compound & symmetry & theory & result \\
\hline
Cl$_{6}$NiRu & C2, #5 & r²SCAN+U+rVV10 & density 3.46 g/cm³; energy above competing phases 3 meV/atom; states at Fermi level 0.09 per eV per atom \\
Al2AsP & P-4m2 & DFT-r2SCAN & density 3.06 g/cm³; energy above competing phases 7 meV/atom; cohesive energy 4.04 eV/atom \\